Simulation summary

crystal & system & functional & remark & initial-state ΔBE(O 1s) vs. the O mean in the defect-free film [eV] & initial-state contribution to the O 1s binding energy shift, referenced to the same atom with no defect present [eV] \\
\hline
non-crystalline In–Ga–Zn oxide with [In]:[Ga]:[Zn] = 1:4:1 & O atom (bonded to 1 In and 2 Ga; 2.74 Å from the defect) at interstitial H (charge -1; as H on metal; nearest metals Zn at 1.7 Å, In at 1.8 Å, Ga at 2.8 Å, Ga at 2.9 Å and Ga at 3.4 Å) & r²SCAN & not checked against measurements; a learned potential made the glass; usually not the lowest form at this charge; without the cell's charged background, about 0.2 eV higher per unit of positive charge; with the core hole its sign may differ & -0.51 & -0.28 \\